DFT results

When In6NPAs4 [C2] is calculated with HISS, the calculated widest gap near the Fermi level is 0.504 eV and the calculated gap between filled and empty levels is 0.504 eV.

When TiSc4O4Se4 [C2/m, No. 12] is calculated with MACE-MPA-0 (machine-learned potential), the volume is 16.8 Å³ per atom.

When EuHg [Pm-3m] is calculated with PBEsol, the magnetic moment is 3.49 μB per atom.

We ran PBEsol on WNbO4 [I41md, No. 109] (remark: without LO-TO splitting) and found that its highest zone-center phonon is 789 cm⁻¹.

When double perovskite MoFeSr2O6 (100) [I4/m, No. 87] (film 11.0 angstroms in thickness) is calculated with PBEsol, the density of states within about 0.2 eV of the Fermi level is 0.202 states/eV per atom, the spin polarisation near the Fermi level is -98.50 % and the largest spin moment on one atom is 3.350 μB.

We ran HSE06 on a neutral magnesium monovacancy (next to 2 Bi and 10 Mg) in BiMnMg14 [P-6m2, No. 187] (32-atom supercell, referenced to the pure elements) (remark: doubtful: it includes the strain energy of another functional's geometry) and found that its formation energy is 0.51 eV.

We ran r²SCAN on a lead atom occupying a germanium lattice site in TaHfGe [I4/mmm, No. 139] (site fraction 1/10) and found that its lattice constant a is 3.876 Å, its lattice constant c is 14.80 Å, its mean distance from the doped site to its 9 nearest neighbours is 2.903 Å and its change in volume per atom is 1.758 %.

When a neutral indium monovacancy (site 3 of 4) in In6N5As [Cm, No. 8] (36-atom supercell, referenced to the pure elements) is calculated with r²SCAN+D3(BJ)-ATM+SOC (remark: doubtful: it includes the strain energy of another functional's geometry), the formation energy is 2.47 eV.

We ran r²SCAN on Li substituting for Sn in Ruddlesden-Popper Ba2SnO4 [I4/mmm] (1 in 5) and found that its lattice constant a is 4.152 Å, its lattice constant c is 13.35 Å, its mean distance from the doped site to its 6 nearest neighbours is 2.165 Å and its change in volume per atom is -0.019 %.

We ran PBEsol on a neutral boron interstitial defect in Cu4PdNb [F-43m, No. 216] (periodic cell with 24 atoms) and found that its density of states within about 0.4 eV of the Fermi level is 0.472 states/eV per atom.

When a neutral tin monovacancy (4-fold site) in Sn2Se3 [Cc, No. 9] (periodic cell with 30 atoms) is calculated with PBEsol, the calculated widest gap near the Fermi level is 0.390 eV and the calculated gap between filled and empty levels is 0.390 eV.

We ran HSE06 on a germanium atom occupying an aluminum lattice site in Al4Ga3Sr [P4/mmm, No. 123] (site fraction 1/16) and found that its density of states within about 0.4 eV of the Fermi level is 0.231 states/eV per atom.

When ZnRhSc2 (110) [P4/mmm, No. 123] (film 4.6 angstroms in thickness) is calculated with r²SCAN, the calculated band gap is 0.00 eV.

When Zn4Ru (110) [I4/m, No. 87] (film 13.2 angstroms in thickness) is calculated with PBEsol, the work function is 3.63 eV.

When a selenium atom occupying a bromine lattice site (site 1 of 3) in ZrIBr2 [Amm2, No. 38] (site fraction 1/16) is calculated with r²SCAN+D3(BJ), the lattice constant a is 6.342 Å, the lattice constant b is 12.43 Å, the lattice constant c is 6.912 Å, the mean distance from the doped site to its 2 nearest neighbours is 2.565 Å and the change in volume per atom is -1.109 %.

When a neutral native nitrogen interstitial in ordered Hf0.125Ti0.875N [Cmmm, No. 65] (32-atom supercell, referenced to the pure elements) is calculated with LDA (remark: doubtful: it includes the strain energy of another functional's geometry), the formation energy is 2.64 eV.

When a neutral Ir-on-B antisite in Ir3B2 [Fdd2] (30-atom cell, Ir-rich) is calculated with MS0 (remark: doubtful: it includes the strain energy of another functional's geometry), the formation energy is 3.96 eV.

When Fe4Pt [I4/m] is calculated with r²SCAN+rVV10 (remark: doubtful: it includes the strain energy of another functional's geometry), the formation energy is -0.17 eV per atom.

When NbK2FrO4 (100) [I-42m, No. 121] (film 16.2 angstroms in thickness) is calculated with r²SCAN, the surface energy is 0.39 J/m².

When a tellurium atom occupying a sulfur lattice site in ordered Cd0.25Zn0.75S0.5Se0.5 [P-4m2, No. 115] (site fraction 1/8) is calculated with r²SCAN, the substitution energy is 0.98 eV.

When Rh3Y2Mg (10-10) [P-3m1, No. 164] (film 4.0 angstroms in thickness) is calculated with r²SCAN, the surface energy is 1.57 J/m².

When Ga3MgBa [I-4m2, No. 119] is calculated with r²SCAN, the lattice constant a is 4.544 Å and the lattice constant c is 11.46 Å.

We ran revTPSS on CuInSnTe2Se2 [P1] (remark: doubtful: it includes the strain energy of another functional's geometry) and found that its energy of mixing from CuInSnTe4 and CuInSnSe4 in the I-4 structure is 6.001 meV/atom.

We ran PBEsol on In3Ir2 [P-3m1, No. 164] and found that its volume is 19.2 Å³ per atom.